Compound, Space group, Functional, Lesser of the donor's d share of the valence edge and the acceptor's d share of the conduction edge [%]
rhombohedral Mn2ScTaO6, R3, r2SCAN+U, 50
hexagonal RbCoVO4, P6_3, r2SCAN+U, 54
LiMnNbO4, Imma, r2SCAN+U, 44